{"formula": "W5RuPt4", "sg": "P4/mmm", "xc": "DFT (PBEsol)", "bulk elastic modulus [GPa]": 325}
{"formula": "TiScO (110)", "sg": "P4/nmm, #129", "case": "6.6 Å film", "xc": "DFT (PBEsol)", "surface energy [J/m^2]": 1.52}
{"formula": "Si2S3", "sg": "R-3, #148", "xc": "r2SCAN+rVV10", "formation energy per atom [eV atom⁻¹]": -0.33}
{"formula": "Ga2Mn2Sc2C (100)", "sg": "C2/m, #12", "case": "13.0 Å film", "xc": "DFT (PBEsol)", "remark": "doubtful", "net spin moment [Bohr magnetons per atom]": 0.20}
{"formula": "Sn2BaTe3", "sg": "Pmc2_1, #26", "case": "neutral Sn on the Te site (next to 2 Ba and 4 Sn), 24-atom cell, from the pure elements", "xc": "LAK", "remark": "doubtful: it includes the strain energy of another functional's geometry", "defect formation enthalpy ΔH_f [eV]": 2.22}
{"formula": "W2Ti2N3", "sg": "I4/mmm, #139", "case": "substitutional C impurity at the N site (next to 4 Ti and 2 W), 1 in 15", "xc": "r2SCAN meta-GGA", "DOS within ~0.4 eV of E_F [states/eV per atom]": 0.349}
{"formula": "Te2SeSO8", "sg": "Cm", "xc": "MACE-MPA-0 (machine-learned potential)", "mean atomic volume [Å3/atom]": 16.4}
{"formula": "SnHf4C2Se", "sg": "P-6m2, #187", "xc": "DFT-LDA", "DOS within ~0.4 eV of E_F [states/eV per atom]": 0.297}
{"formula": "PbS2", "sg": "Pnnm", "case": "(001) surface, 10.9 Å film", "xc": "r2SCAN meta-GGA", "calculated minimum direct band gap [eV]": 0.575}
{"formula": "L12 Rh3Sc (311)", "case": "3.5 Å film", "xc": "r2SCAN meta-GGA", "DOS within ~0.2 eV of E_F [states/eV per atom]": 1.610}
{"formula": "Ru2TaTi3 (110)", "sg": "P4/mmm, #123", "case": "6.5 Å film", "xc": "HSE06 hybrid DFT", "DOS within ~0.2 eV of E_F [states/eV per atom]": 0.520}
{"formula": "Cu8GaAl2", "sg": "P-1", "xc": "HSE06 hybrid DFT", "DOS within ~0.4 eV of E_F [states/eV per atom]": 0.212}
{"formula": "La3As2S (10-10)", "sg": "P-3m1, #164", "case": "11.1 Å film", "xc": "HSE06 hybrid DFT", "remark": "doubtful: it includes the strain energy of another functional's geometry", "surface energy [J/m^2]": 1.58}
{"formula": "CuYAs2", "sg": "I4/mmm, #139", "xc": "HISS", "calculated bandgap energy [eV]": 0.00}
{"formula": "strontium dioxide", "sg": "Cmcm, #63", "case": "substitutional Ba impurity at the Sr site, 12.5% Ba", "xc": "mTASK", "calculated largest eigenvalue gap in the neighborhood of the Fermi level [eV]": 5.188, "calculated HOMO-LUMO energy gap ΔE_HL [eV]": 5.188}
{"formula": "MoVSe4", "sg": "Pmma", "xc": "rVV10", "DOS within ~0.4 eV of E_F [states/eV per atom]": 0.566, "DOS spin polarization near E_F [%]": -12.13, "maximum spin magnetic moment on a single atom [μB]": 0.491}
{"formula": "InMnI3", "sg": "C2/m", "case": "(110) surface, 8.5 Å film", "xc": "BEEF-vdW", "remark": "not the ground state", "EA [eV]": 4.65}
{"formula": "GaZnTi6", "sg": "Pm-3, #200", "case": "substitutional Ge impurity at the Ga site, 1 in 4", "xc": "HSE06 hybrid DFT", "DOS within ~0.4 eV of E_F [states/eV per atom]": 0.743}
{"formula": "C40 CrSi2", "sg": "P6222", "case": "Fe substituting for Si, 1 in 18", "xc": "r2SCAN meta-GGA", "net spin magnetisation per cell [μB]": 6, "maximum spin magnetic moment on a single atom [μB]": 2.799}
{"formula": "MoNb2CN2", "sg": "P3m1, #156", "case": "neutral C vacancy, 24-atom cell, from the pure elements", "xc": "MACE-MPA-0 (machine-learned potential)", "defect formation enthalpy ΔH_f [eV]": 0.85}
{"formula": "TaPd6Zn", "sg": "P4/mmm", "case": "neutral Pd-on-Ta antisite, 32-atom cell", "xc": "HSE06 hybrid DFT", "DOS within ~0.4 eV of E_F [states/eV per atom]": 0.500}
{"formula": "Ag2CaBaSeTeF2", "sg": "Imm2, #44", "xc": "optB88-vdW", "remark": "doubtful: it includes the strain energy of another functional's geometry", "mixing energy relative to Ba2Ag2SeTeF2 and Ca2Ag2SeTeF2 in the P4mm structure [meV atom⁻¹]": 18.17}
{"formula": "ZnSr2Ba2", "sg": "I4/mmm, #139", "xc": "SOGGA", "DOS within ~0.2 eV of E_F [states/eV per atom]": 1.214}
{"formula": "KRb5Au2Br4", "sg": "C2/m", "xc": "HSE06 hybrid DFT", "calculated bandgap energy [eV]": 3.78}
{"formula": "vanadium(II) oxide", "sg": "P4/nmm, #129", "case": "neutral interstitial H atom, 32-atom cell, O-rich", "xc": "r2SCAN meta-GGA", "remark": "doubtful: the cells may differ in a second way, such as a distortion that only some of them made, so their differences needn't come from the stated change", "defect formation enthalpy ΔH_f [eV]": -0.08}
{"formula": "CrTiMn2Te6", "sg": "R3, #146", "xc": "DFT (PBEsol)", "lattice constant a [Å]": 6.756, "unit-cell parameter c [Å]": 17.62}
{"formula": "In3Au12Cr", "sg": "P4/mmm, #123", "case": "substitutional Cd impurity at the In site (site 1 of 2), 1 in 6", "xc": "r2SCAN+rVV10", "DOS within ~0.4 eV of E_F [states/eV per atom]": 0.342, "DOS spin polarization near E_F [%]": 0.66, "net spin magnetisation per cell [μB]": 8.859, "maximum spin magnetic moment on a single atom [μB]": 4.019}
{"formula": "Bi2Ni3Te2", "case": "(001)-oriented film, about 12 Å thick (on the ordered crystal's own axes), with P for the outermost Bi", "xc": "r2SCAN meta-GGA", "DOS within ~0.2 eV of E_F [states/eV per atom]": 0.652}
{"formula": "WMg3O6", "sg": "P2_1/c, #14", "xc": "HSE06 hybrid DFT", "calculated largest eigenvalue gap in the neighborhood of the Fermi level [eV]": 4.654, "calculated HOMO-LUMO energy gap ΔE_HL [eV]": 4.654}
{"formula": "NiCoZr2", "sg": "P2_1/m, #11", "case": "substitutional Al impurity at the Co site, 25% Al", "xc": "HSE06 hybrid DFT", "DOS within ~0.4 eV of E_F [states/eV per atom]": 0.505}
{"formula": "ZrHf2O (110)", "sg": "Pnna, #52", "case": "9.4 Å film", "xc": "MS1", "work function φ [eV]": 3.28}
{"formula": "Nb5Si3", "sg": "P63/mcm", "case": "V substituting for Si, 1 in 12", "xc": "PET-OMat-S (machine-learned potential)", "energy of substitution [eV]": 2.11}